| crystal | system | theory | remark | free-surface segregation energy from a substitutional site in bulk MoSi₂ (negative if bound), solute on the MoSi₂ fracture surface [eV] |
|---|---|---|---|---|
| Sb substituting for Si at the coincidence interface of tetragonal MoSi2(110) with Si-terminated 3C-SiC(111) | one solute atom per 0.71 nm², with SiC strained -2% and -2.3% to fit a 4:9 surface-cell match at 0.1° rotation | r2SCAN | not checked against measurements; an idealized interface, with no sites tried inside the SiC | -2.50 |